Computed values

gas-phase reaction [Lu(OiPr)3]2 → 2 Lu(OiPr)3 by ωB97M-V//PBE0-D3(BJ) (remark: not checked against measurements) → dissociation enthalpy (T = 298 K) 317.0 kJ mol⁻¹, ΔG_rxn at 298 K and 1 bar 233 kJ mol⁻¹, ΔG_rxn at 500 K and 1 bar 174 kJ mol⁻¹, ΔG_rxn at 700 K and 1 bar 115 kJ mol⁻¹
gas-phase reaction [Nb(OMe)5]2 → 2 Nb(OMe)5 by PBE0-D3(BJ) (remark: not checked against measurements) → dissociation enthalpy (T = 298 K) 127.5 kJ mol⁻¹, molar reaction entropy Δ_rS_m at 298 K and 1 bar 243 J/(mol K)
the gas-phase reaction [Pb(OtBu)2]2 → 2 Pb(OtBu)2 by PBE0-D3(BJ) (remark: not checked against measurements) → dissociation enthalpy (T = 298 K) 170.1 kJ mol⁻¹, molar reaction entropy Δ_rS_m at 298 K and 1 bar 214 J/(mol K)
gas-phase reaction Mo2Br8 → 2 MoBr4 by ωB97M-V//PBE0-D3(BJ) (remark: not checked against measurements; a ground state's spin is unsure) → ΔH_298 of dissociation 44.5 kJ mol⁻¹
gas-phase reaction W2Cl10 → 2 WCl5 by ωB97M(2)//PBE0-D3(BJ) (remark: not checked against measurements; spin-orbit coupling is treated only roughly; a ground state's spin is unsure) → ΔH_298 of dissociation 87.1 kJ mol⁻¹
gas-phase reaction [Ca(OMe)2]2 → 2 Ca(OMe)2 by PBE0-D3(BJ) (remark: not checked against measurements) → dissociation enthalpy (T = 298 K) 231.2 kJ mol⁻¹, molar reaction entropy Δ_rS_m at 298 K and 1 bar 145 J/(mol K)
gas-phase reaction [MnBr2]2 → 2 MnBr2 by r2SCAN-D4//PBE0-D3(BJ) (remark: not checked against measurements; a ground state's spin is unsure) → dissociation enthalpy (T = 298 K) 141.7 kJ mol⁻¹
the gas-phase reaction [ZnH(SH)]2 → 2 ZnH(SH) by CCSD(T)//PBE0-D3(BJ) (remark: not checked against measurements) → dissociation enthalpy (T = 298 K) 92.3 kJ mol⁻¹